First-principles data

formula; symmetry; method; Debye temperature from elastic wave velocities [K]
ScInO2; R-3m; GGA-PBEsol; 393.7
GaAuMg2Se4; I-42m; GGA-PBEsol; 200.6
Zn4Hg3CdS8; P3m1; GGA-PBEsol; 235.5
WVNb; I4mm; GGA-PBEsol; 251.8